(11-20) BiN2Sc4Sn surface in No. 187, 5.0 Å thick film
functional: PET-OMat-S (machine-learned potential)
surface formation energy: 1.1 J/m²

(100) Ca2GePt2 surface in No. 43, 7.3 Å thick film
functional: DFT-r2SCAN
mean nearest-neighbour (NN) spacing: 2.647 angstrom
geometric slab thickness excluding atomic radii: 6.529 angstrom
minimum interatomic distance: 2.398 angstrom

Hg2MgS3 in No. 8
functional: DFT-PBEsol
atomic volume: 24 A^3/atom

FeGaMo in No. 189, neutral Va(Mo), 27-atom supercell
functional: DFT-r2SCAN
electronic density of states near the Fermi level (within about 0.4 eV): 0.663 states/eV per atom
spin polarization around the Fermi energy: -8.97 %
total spin moment per cell: 14.17 Bohr magnetons
largest single-site spin moment (m_max): 2.365 Bohr magnetons

(11-20) CoFeNi2 surface in No. 164, 7.4 Å thick film
functional: DFT-PBEsol
surface formation energy: 2.8 J/m²

Cd5HgTe6 in No. 1, neutral Hg(Te) (site 1 of 6), 24-atom simulation cell, with respect to the elemental phases
functional: DFT-PBEsol
ΔE_f: 2.4 eV

Mo in No. 229
functional: DFT-r2SCAN
electronic density of states near the Fermi level (within about 0.4 eV): 0.619 states/eV per atom

In2GaTe2Se in I4mm, (100) surface, 8.4 Å film
functional: v2-sregTM
calculated bandgap: 0.0 eV

Sc2FePt in P4/mmm
functional: mBEEF
remark: doubtful: it includes the strain energy of another functional's geometry
ΔE_f: -0.7 eV/atom

Sn2GeSe3 in P3m1, (11-20) surface, 6.2 Å film
functional: PET-OMAD-S (machine-learned potential)
surface formation energy: 0.5 J/m²

HfO8TiW2 in No. 44, neutral Va(O) (site 1 of 4), 36-atom supercell
functional: TM
electronic density of states near the Fermi level (within about 0.4 eV): 0.382 states/eV per atom

GaPd2Sr2 in No. 15
functional: DFT-HSE06
remark: doubtful: it includes the strain energy of another functional's geometry
ΔE_f: -0.8 eV/atom